Compound & Symmetry & Functional & Remark & Energy of mixing from CuHg2GaS4 and CuHg2GaTe4 in the I-42m structure [meV/atom] \\
\hline
CuHg$_2$GaTeS$_3$ & Cm & PBEsol+D3(BJ) & doubtful: it includes the strain energy of another functional's geometry & 19.64 \\